DFT results

Calculations on monoclinic TaNbV2O10 (tantalum niobium vanadium oxide) (space group Pm) (+1% axial strain in the [010] direction) with MACE-MPA-0 (machine-learned potential) yield an energy relative to the unstrained structure of 0.752 meV/atom and a longitudinal stress in uniaxial tension (+) or compression (−) of 1.775 GPa.